First-principles data

Task: estimate the PBE+D3(BJ) result for hexagonal Al4AsPO3 (#187) (remark: doubtful: it includes the strain energy of another functional's geometry).
Answer: ΔH_f -1.07 eV per atom

Task: estimate the DFT (PBEsol) result for Ga2AlPAs2 (I-4m2).
Answer: ΔH_f -0.37 eV per atom

Task: estimate the SevenNet-0 (machine-learned potential) result for cubic Ge3As4 (#220).
Answer: ΔH_f 0.07 eV per atom

Q: What does PBE+U give for monoclinic CsV4O8 (#8)?
A: The ΔH_f is -2.46 eV per atom.

Q: What does PET-OMat-S (machine-learned potential) give for orthorhombic TiW2CN2 (#38)?
A: The ΔH_f is -0.52 eV per atom.

Q: What does DFT (PBE) give for orthorhombic FePt2Pd (#47) (remark: doubtful: it includes the strain energy of another functional's geometry)?
A: The ΔH_f is -0.15 eV per atom.

Q: What does DFT (PBEsol) give for 4H-ZnS (P63mc)?
A: The ΔH_f is -0.81 eV per atom.
Experimentally, ZnS (sphalerite, F-43m) has a formation enthalpy of -1.0674 eV/atom (298.15 K).

Q: What does r2SCAN meta-GGA give for rhombohedral Ag4Se3 (#166) (remark: doubtful: it includes the strain energy of another functional's geometry)?
A: The ΔH_f is -0.03 eV per atom.

Task: estimate the PBE+U result for tetragonal Eu2ZnGa6Pb4 (#139).
Answer: ΔH_f -0.22 eV per atom

Q: What does r2SCAN+rVV10 give for Ga5P2As3 (R3m) (remark: doubtful: it includes the strain energy of another functional's geometry)?
A: The ΔH_f is -0.44 eV per atom.

Task: estimate the DFT-LDA result for orthorhombic ordered W0.25Mo0.75Te2 (#25) (remark: doubtful: it includes the strain energy of another functional's geometry).
Answer: ΔH_f -0.24 eV per atom

Q: What does r2SCAN meta-GGA give for GdTlSeTe (R3m) (remark: doubtful: it includes the strain energy of another functional's geometry)?
A: The ΔH_f is -1.40 eV per atom.

Task: estimate the DFT-LDA result for Si3Ge5 (P-43m).
Answer: ΔH_f 0.02 eV per atom

Task: estimate the DFT (PBEsol) result for monoclinic ScInAl4N6 (#8).
Answer: ΔH_f -1.30 eV per atom

Task: estimate the SevenNet-0 (machine-learned potential) result for tetragonal LiYZn4Ge4 (#99).
Answer: ΔH_f -0.23 eV per atom

Q: What does rev-vdW-DF2 give for hexagonal W2MoZrS8 (#187)?
A: The ΔH_f is -1.06 eV per atom.

Task: estimate the DFT-LDA result for Ti8Si5Ge3 (Pm) (remark: doubtful: it includes the strain energy of another functional's geometry).
Answer: ΔH_f -0.59 eV per atom

Q: What does DFT (PBEsol) give for rhombohedral Mn2ZrTiO6 (#146)?
A: The ΔH_f is -2.53 eV per atom.

Task: estimate the DFT (PBEsol) result for LaYSb2 (P4/mmm).
Answer: ΔH_f -1.19 eV per atom

Task: estimate the rev-vdW-DF2 result for rhombohedral Pd3Au3Al2 (#166) (remark: doubtful: it includes the strain energy of another functional's geometry).
Answer: ΔH_f -0.41 eV per atom

Task: estimate the PBE+U result for monoclinic Sr2V6O13 (#8).
Answer: ΔH_f -2.69 eV per atom

Q: What does DFT (PBE) give for β-CoGa?
A: The ΔH_f is -0.25 eV per atom.
In experiments on CoGa (Pm-3m), the formation enthalpy is -71 kJ/mol (B2).

Q: What does SevenNet-0 (machine-learned potential) give for cubic Ba3AsSb (#221)?
A: The ΔH_f is -0.88 eV per atom.

Task: estimate the DFT (PBE) result for monoclinic ordered MgS0.5Se0.5 (#8) (remark: doubtful: it includes the strain energy of another functional's geometry).
Answer: ΔH_f -1.34 eV per atom

Q: What does DFT (PBEsol) give for Cu4GeSiO8 (P3m1)?
A: The ΔH_f is -1.17 eV per atom.

Q: What does DFT (PBE) give for orthorhombic Sc2PbSnO6 (#25) (remark: doubtful: it includes the strain energy of another functional's geometry)?
A: The ΔH_f is -1.98 eV per atom.

Task: estimate the DFT (PBE) result for monoclinic Sc5InN6 (#10).
Answer: ΔH_f -1.50 eV per atom

Task: estimate the PET-OMat-S (machine-learned potential) result for trigonal MoSi2C3 (#156).
Answer: ΔH_f 0.10 eV per atom

Task: estimate the DFT (PBEsol) result for monoclinic GaAl6NAs6 (#8).
Answer: ΔH_f -0.45 eV per atom

Task: estimate the r2SCAN+rVV10 result for orthorhombic ZrAlB4 (#47) (remark: doubtful: it includes the strain energy of another functional's geometry).
Answer: ΔH_f -0.49 eV per atom

Task: estimate the DFT-LDA result for tetragonal ordered Sn0.5Ge0.5S (#123).
Answer: ΔH_f -0.40 eV per atom

Q: What does DFT-LDA give for orthorhombic HfZr2S6 (#71)?
A: The ΔH_f is -1.44 eV per atom.